Calculated properties

cubic Y2O3 (space group Ia-3), Cu on Y's site, on the Y site with 6 O neighbours at a mean 2.28 Å, net spin 1 μB at charge +1 and 2 μB at charge 0, in a metastable form at charge 0 by HISS (remark: the host also self-traps holes; from an extrapolated curve; such barriers missed their lab check, and real ones can be far lower) → classical barrier to hole trapping by the defect in charge state 0, from configuration-coordinate curves 0.00 eV
Mo2C (space group Pbcn, orthorhombic), Zn interstitial (Zn_i) by optB86b-vdW on r2SCAN geometries (remark: not checked against measurements) → heat of solution of Zn from bulk zinc 4.27 eV
adsorbed SiH3 on the silicon-terminated (111) surface of NiSi2 already bearing 5.2 CH2CHCH2 per square nanometer, 1.15 nm² cell by rev-vdW-DF2 (remark: the surface itself rearranges; the layer has a lower arrangement that the search missed; the search may have missed a lower arrangement of the layer) → net Bader charge of the adsorbate -0.03 e, ΔΦ_ads 0.08 eV, highest harmonic wavenumber of the adsorbate 2190 cm-1
a 6-atom Bi cluster on bare InP(110), lowest flat-lying form by r2SCAN+rVV10 (remark: the flat form isn't level) → smallest Bi-Bi separation within the cluster 2.99 Å, min. distance to a surface phosphorus atom 2.63 Å, sum of the Bader charges of the cluster atoms 0.47 e, cluster-projected net spin moment, Hirshfeld scheme 0.0 Bohr magnetons, adhesion energy relative to the free cluster frozen in its supported geometry (positive = bound) 7.34 eV
the aqueous cleavage of the Ge-Si bond of Ge(SiH3)(OH)F-SiH3 (a cluster model of SiGe) by water, 3 further explicit waters, in pure water, associative path by ωB97M-V/SMD//B3LYP-D4 (remark: this method missed its lab check; the change with temperature is unreliable; ωB97M-V's barriers for Ge and SiGe are far above those from measured etch rates) → Gibbs free energy barrier at 80 °C (largest rise from the reactants or any preceding minimum) 167.7 kJ mol⁻¹, log10 of the Eyring rate constant per bond (s⁻¹) in pure water at 80 °C -11.9, Gibbs free energy barrier at 160 °C (largest rise from the reactants or any preceding minimum) 181.5 kJ mol⁻¹, log10 of the Eyring rate constant per bond (s⁻¹) in pure water at 160 °C -8.9
zinc-blende GaAs, Cr-on-Ga substitution (Cr_Ga), charge -1, spin 2, about Cs symmetry, nucleus: Ga with 4 As at 2.41 to 2.46 Å, 4.07 Å from the atom with the most spin, mean of 2 alike by PBEsol on HSE06 geometries (remark: the isotropic part lacks core polarization) → A_iso(⁶⁹Ga) 34.4 MHz, anisotropic part (A∥ − a_iso)/2 of the ⁶⁹Ga hyperfine interaction 0.63 MHz
antipolar Pbca phase of ZrO2 with Ga substituted on 6.25% of the cation sites and 1.56% of the O sites vacant for charge compensation, clamped to the polar phase's (001) plane at 0% biaxial strain, in its own lowest orientation, one quasi-random Zr30Ga2O63 cell by r2SCAN+rVV10 → V/N_cation 33.38 Å^3, σ_∥ (mean in-plane stress, tensile positive) -0.4 GPa
perovskite SrTiO3 with 4 Ca for Sr in 8 formula units, one quasi-random cell, (111) film at +2% biaxial strain, space group P1 by DD-PBE0 on r2SCAN+rVV10 geometries (remark: not checked against measurements) → calculated bandgap 3.69 eV
atomic Ru adsorbed on Ru/Si-terminated CsCl-type RuSi(110) precovered with 14.4 Ru per nm², 0.97 nm² cell by optB88-vdW//rev-vdW-DF2 (remark: the same calculation in rev-vdW-DF2 missed its lab check on clean surfaces; the surface itself rearranges; the program warned about an electronic state) → formation energy relative to the Ru bulk phase -0.16 eV, ΔE_ads relative to the clean surface (positive = weaker adsorption) -1.93 eV
amorphous gallium zinc oxide with an atomic Ga:Zn ratio of 5:1, Ga atom (bonded to 4 O; 3.75 Å from the defect) at an O vacancy (charge 0; the missing O was bonded to 3 Ga; nearest metals Ga at 1.6 Å, Ga at 1.6 Å, Ga at 2.9 Å, Zn at 3.7 Å and Ga at 3.7 Å) by DFT-r2SCAN (remark: such values missed their lab check; a learned potential made the glass) → ⁷¹Ga C_Q 19.4 MHz, η_Q 0.61
clean β-Si3N4(0001) slab, C atom (in C3H7O; bonded to H, O and 2 C) of reacted AlMe2(OiPr) (split into Al (on N), 2 × CH3 (on Si) and C3H7O (on Si)), coverage 0.67 per nm² by HSE06 ΔSCF on r2SCAN+rVV10 geometries (remark: its lab check passed, but had no case like this; the surface is metastable, as it has a lower form; other products may be lower) → C 1s core ionization energy (relative to the vacuum level of the surface with no adsorbate, calibrated using one experimental peak) 292.25 eV
CaTiO3-based perovskite alloy with 1 Na on the Ca sublattice and 1 Nb on the Ti sublattice per 8 formula units, one quasi-random cell, stress-free, space group P1, pseudocubic axes a ≤ b ≤ c, single domain at 0 K and fixed strain by DFT (LDA) (remark: the same calculation in r2SCAN+rVV10 missed its lab check; the perovskite cell's tilts and polarity may come from its cation order; the cell is polar, so this may be a frozen ferroelectric's response; r2SCAN+rVV10 overestimates undoped CaTiO3's permittivity) → orientationally averaged static dielectric constant 162, zero-frequency relative permittivity along a 151, static permittivity in the b direction 235, static dielectric tensor component ε_cc 100
diamond-cubic Ge (space group Fd-3m), As on Ge's site next to a vacancy of Ge, in its lowest form at each charge by DFT-r2SCAN → Ω_rel at q = 0 -16.3 Å^3, lowest (most negative or least positive) strain derivative of the formation energy among defect orientations, (001) biaxial tension, q = 0 68 meV/%, maximum dE_f/dε over defect orientations for biaxial tensile strain in the (001) plane, charge state 0 148 meV/%, strain derivative of the defect formation energy for uniaxial stress along [110] (tensile strain positive), charge state 0, minimum over defect orientations -2 meV/%, dE_f/dε for uniaxial stress ∥ [110] (ε > 0 in tension, q = 0, max. over orientations) 148 meV/%
a free-standing (100) film of 6 cation layers cut from polar orthorhombic (Pca21) HfO2, polar axis c, 1×2 cell, bare, doped with 1 Y for Hf and 1 interstitial H per 51 Å² cell, dopants in the middle layers by r2SCAN on r2SCAN+rVV10 geometries (remark: not checked against measurements; the doped film is only metastable) → Y substitution energy, bixbyite Y2O3 and H2O in, monoclinic HfO2 out 0.278 eV per Y, magnitude of the dopant-induced change in the vacuum potential step across the slab 0.24 eV
conversion of adsorbed CH3CH(CH3)OH to adsorbed CH3CH(CH3)O plus adsorbed hydrogen on Ir(111) covered beforehand by 1.9 hfac per nm², 1.61 nm² cell, hfac: hexafluoroacetylacetonate by harmonic transition-state theory on optB88-vdW//rev-vdW-DF2 (remark: the same calculation in rev-vdW-DF2 missed its lab check on clean surfaces' barriers; may be too fast, as any rise to the separated fragments isn't counted) → lg(k_fwd/s⁻¹) at 200 °C 6.0, lg(k_fwd/s⁻¹) at 300 °C 7.3, lg(k_fwd/s⁻¹) at 400 °C 8.2
the reaction Co(tmeda)Cl2* → Co(CH3N(CH3)CH2CHN(CH3)CH3)Cl2* + H* on Si-terminated CoSi2(111) precovered with 8.1 H per nm², 1.49 nm² cell, tmeda: tetramethylethylenediamine by harmonic transition-state theory on RPBE//rev-vdW-DF2 (remark: an adsorbed state may be short-lived; it may split as it lands; the layer has a lower arrangement that the search missed; the barrier may be too low, as DFT didn't follow the whole path; may be too fast, as any rise to the separated fragments isn't counted) → lg(k_fwd/s⁻¹) at 200 °C -1.0, lg(k_fwd/s⁻¹) at 300 °C 1.7, lg(k_fwd/s⁻¹) at 400 °C 3.6
amorphous phase of In-Ga-Zn-O with 10:1:1 cation stoichiometry, O atom (bonded to 4 In at 2.11 to 2.35 Å), defect-free, quenched sample 7 by HSE06 on r2SCAN geometries (remark: such values missed their lab check; a learned potential made the glass; the sign means little, as η is near 1) → ¹⁷O quadrupole coupling constant (C_Q) -2.57 MHz
substrate-free film of 6 cation layers cut parallel to (100) from crystalline TiO2 of the α-PbO2 structure type (Pbcn), indexed on a 4.5 × 5.5 × 4.9 Å cell, with 1 H2O taken up on each face per 27 Å² cell by r2SCAN+rVV10 (remark: not checked against measurements; sensitive to the arrangement of H; the k-mesh can miss a band edge) → electron affinity measured from the bulk E_C to the mean of the two surface vacuum levels 4.37 eV
reaction Ru(dmbd)(CO)3* → Ru(CH3C(CH2)C(CH2)CH2)(CO)3* + H* on Ru(10-15) precovered with 5.9 O per nm², 1.69 nm² cell, dmbd: 2,3-dimethylbutadiene by rev-vdW-DF2 (remark: the barrier may be too high, as the path starts above the reactants' lowest state; the layer rearranges into a higher form than its reference, and a lower one may exist; the search may have missed a lower arrangement of the layer) → C–H distance in the transition state, breaking bond 1.59 Å, abs(ν_imag) at the TS, rigid slab 947 cm-1, net atomic Bader charges summed over the adsorbate in the transition state -1.01 e, ΔZPE‡ (forward) -0.17 eV
AlRu (space group Pm-3m, cubic), C-H interstitial pair, CsCl type structure, 108-site supercell, 3.38 Å apart, sharing 1 host neighbour, C beside 2 Al and 4 Ru, H beside 2 Ru and 2 Al by RPBE on rescaled r2SCAN geometries (remark: not checked against measurements) → E_b (positive if bound) -0.018 eV
wurtzite AlN, Ga-vacancy pair (Ga_Al–V_N), charge -2, spin 1/2, about Cs symmetry, nucleus: Ga with 3 N at 2.03 to 2.06 Å, part of the defect, 2.75 Å from the atom with the most spin by PBEsol on HSE06 geometries (remark: the isotropic part lacks core polarization) → A_iso(⁶⁹Ga) -99.3 MHz, anisotropic part (A∥ − a_iso)/2 of the ⁶⁹Ga hyperfine interaction -5.91 MHz
a-InGaZnO4 with 6.9 surface OH sites per nm², band of the Ga-O stretch of O bonded to Ga and Si (mixed with the symmetric Si-O stretch of O bonded to Ga and Si; the lower in wavenumber of 2 such; one mode per cell) at the reacting site after the step O-H* + O-SiMe2(NMe2)* → (O)2SiMe2* + HNMe2 (earlier: SiMe2(NMe2)2 binds at O-H and loses NMe2 as HNMe2), 1.2 nm² cell by DFT-PBEsol (remark: such values missed their lab check in r2SCAN+rVV10; one small patch, and a learned potential made the glass; the product may have lower forms) → harmonic normal-mode frequency 508 cm-1
Cu on Si's site near the interface of pseudomorphic Si0.75Ge0.25 on Si(001), 2.0 Å into the Si from interface 1, at a site bonded to 4 Si, Fermi level at the VBM of Si0.75Ge0.25, against fcc Cu and Si by DFT-r2SCAN (remark: one site in one model; not checked against measurements) → formation energy (q = +1) 2.48 eV, formation energy (q = 0) 2.33 eV, formation energy (q = -1) 2.42 eV, formation energy (q = -2) 2.91 eV
O_i point defect near the SiO2-on-Si3N4 interface, 1.5 Å into the amorphous Si3N4 from interface 2, bonded to 3 Si at charge +2, bonded to 2 Si at charge -2 by DFT-r2SCAN (remark: one site in one model; includes a wider rearrangement of the stack; the defect moves or rebonds away from this site; its depth differs with its charge; the same calculation in HSE06 missed its lab check) → Hubbard U of the defect level, U_eff, with q = 0 as the middle charge state 1.65 eV